{"formula": "O vacancy with one H inside, in amorphous InZnO (cation ratio In:Zn = 1:1)", "case": "H attached to In (1.79 Å) and a second In (2.29 Å), 2.93 Å from the closest O, charge state q = +1", "xc": "DFT (r2SCAN)", "remark": "a learned potential made the glass; this method's wavenumbers just missed their lab check", "highest harmonic wavenumber of H [cm-1]": 1517, "Bader charge of H [e]": -0.43}
{"formula": "V_O–H complex with a single H in a-InGaZnO4 (quenched at 270 K/ps)", "case": "charge: +1, H–Ga bond: 1.62 Å, H–Zn bond: 1.84 Å, nearest O to H: 2.54 Å", "xc": "DFT (r2SCAN)", "remark": "a learned potential made the glass; this method's wavenumbers just missed their lab check", "highest harmonic wavenumber of H [cm-1]": 1698, "Bader charge of H [e]": -0.43}
{"formula": "interstitial H in amorphous In-Zn oxide (In:Zn = 1:3)", "case": "charge -1, with H bonded to Zn at 1.64 Å, Zn at 1.92 Å, In at 2.29 Å, and 2.66 Å from the nearest O", "xc": "DFT (r2SCAN)", "remark": "a learned potential made the glass; this method's wavenumbers just missed their lab check", "highest harmonic wavenumber of H [cm-1]": 1460, "Bader charge of H [e]": -0.46}
{"formula": "one H atom captured in an O vacancy in a-InGaZnO_x (In:Ga:Zn = 2:1:1)", "case": "charge: +1, H–Ga bond: 1.63 Å, H–In bond: 2.14 Å, nearest O to H: 2.59 Å", "xc": "DFT (r2SCAN)", "remark": "a learned potential made the glass; this method's wavenumbers just missed their lab check", "highest harmonic wavenumber of H [cm-1]": 1668, "Bader charge of H [e]": -0.46}
{"formula": "one H atom captured in an O vacancy in a-InGaZnO_x (In:Ga:Zn = 4:1:1)", "case": "total charge -1, r(Ga–H) = 1.55 Å, r(H···O) = 2.48 Å to the nearest O", "xc": "DFT (r2SCAN)", "remark": "a learned potential made the glass; this method's wavenumbers just missed their lab check", "highest harmonic wavenumber of H [cm-1]": 1897, "Bader charge of H [e]": -0.43}
{"formula": "hydrogen interstitial defect in amorphous In-Ga-Zn oxide of metal composition In:Ga:Zn = 3:2:1", "case": "H attached to In (1.85 Å) and a second In (1.87 Å), 2.34 Å from the closest O, charge state q = -1", "xc": "DFT (r2SCAN)", "remark": "a learned potential made the glass; this method's wavenumbers just missed their lab check", "highest harmonic wavenumber of H [cm-1]": 1643, "Bader charge of H [e]": -0.43}
{"formula": "hydrogen interstitial defect in amorphous In-Ga-Zn oxide of metal composition In:Ga:Zn = 1:1:4", "case": "charge: -1, H–Ga bond: 1.53 Å, H–In bond: 2.32 Å, nearest O to H: 2.09 Å", "xc": "DFT (r2SCAN)", "remark": "a learned potential made the glass; this method's wavenumbers just missed their lab check", "highest harmonic wavenumber of H [cm-1]": 2114, "Bader charge of H [e]": -0.41}
{"formula": "one H atom captured by and sitting in an O vacancy of amorphous In2O3", "case": "H attached to In (1.81 Å) and a second In (2.21 Å), 2.53 Å from the closest O, charge state q = +1", "xc": "DFT (r2SCAN)", "remark": "a learned potential made the glass; this method's wavenumbers just missed their lab check", "highest harmonic wavenumber of H [cm-1]": 1432, "Bader charge of H [e]": -0.43}